Task: estimate the GW (G₀W₀@HSE06) result for CdZnTe2 [P-4m2].
Answer: calculated band gap 2.04 eV

Task: estimate the r2SCAN meta-GGA result for CsGaS<sub>2</sub> [R-3m] (using the CsScS<sub>2</sub> cell parameters).
Answer: mean distance to the nearest neighbour 2.813 Å and mean distance from the Ga site to its 6 nearest neighbours 2.584 Å